Calculated properties

Formula  Space group  Case  Theory  Remark  Highest phonon wavenumber at q = 0 (without LO–TO splitting) [cm⁻¹]
Sr2Mg2HfScPt4  C222, no. 21  -  DFT-r2SCAN  without LO-TO splitting  311
Sn2S2SeTe  P3m1, no. 156  -  r2SCAN+rVV10  without LO-TO splitting  321
LiKO  R3m, no. 160  -  MACE-MPA-0 (machine-learned potential)  without LO-TO splitting  469
PdSnSb2  Cmmm  -  DFT-HSE06  without LO-TO splitting  188
In2Al2PBi3  P-4m2, no. 115  -  DFT-r2SCAN  without LO-TO splitting  311
TaSi4C3Ge2  Cm, no. 8  -  DFT-PBEsol  without LO-TO splitting  863
zinc hexafluorostannate  R-3, no. 148  -  AM05  doubtful: it relaxed to a cell whose proportions differ from the given one's by over 8%; without LO-TO splitting  569
InGaAlVAs4  Pm, no. 6  uniaxial [100] strain of +1.6%  DFT-PBEsol  without LO-TO splitting  341
HfW3  P4/mmm  -  DFT-HSE06  without LO-TO splitting  213
ordered Sn1.5Si1.5Pb  Amm2, no. 38  under an applied pressure of 1 GPa  DFT-r2SCAN  without LO-TO splitting  396
Ti2Ge  I4/mcm  on the lattice of Hf2Ge  DFT-HSE06  without LO-TO splitting  245
OsOI2  Immm, no. 71  -  optB88-vdW  without LO-TO splitting  760
SrNa2SiS3Se  P1  on the lattice of SrAg2SiS3Se  DFT-PBEsol  without LO-TO splitting  492
MgSc2HfO6  R-3, no. 148  -  DFT-r2SCAN  without LO-TO splitting  665
RbBaP  P63/mmc, no. 194  -  DFT-PBEsol  without LO-TO splitting  176
TaWSiC3  P3m1, no. 156  -  PET-OMat-S (machine-learned potential)  without LO-TO splitting  719